Calculated properties

When a (100) slab of orthorhombic BCo₂Fe [Pnma, No. 62] (top layer Fe, then B) is calculated with r²SCAN, the specific surface energy is 2.78 J m-2. When a (010) slab of monoclinic Cl₂O₇Pr₂Ta₂ [C2/m, No. 12] (top layer Cl2O7Pr2Ta2, then Cl2O7Pr2Ta2) is calculated with r²SCAN, the specific surface energy is 1.06 J m-2.